First-principles data

## O6 Sn1 Sr2 Ti1 (I4/m), ε = +3% along [110], all other strain components zero
SevenNet-0 (machine-learned potential) results
elastic strain energy: 8.723 meV atom⁻¹
uniaxial stress (tension positive): 6.905 GPa

## Cd1 Mg1 O6 Zn4 (P3m1), biaxial ε∥ = +1.6%, (0001) plane
GGA-PBEsol results
remark: doubtful: it includes the strain energy of another functional's geometry
elastic strain energy: 9.307 meV atom⁻¹

## BTO (BaTiO₃) (Amm2), under biaxial strain of +2.4% in the (001) plane, other dimensions fixed
GGA-PBE results
elastic strain energy: 13.65 meV atom⁻¹
mean in-plane stress (negative in compression): 6.693 GPa

## Al2 C2 Cr3 Ti1 (P3m1), +1% [112̄0] uniaxial strain
MACE-MPA-0 (machine-learned potential) results
elastic strain energy: 0.929 meV atom⁻¹
uniaxial stress (tension positive): 2.527 GPa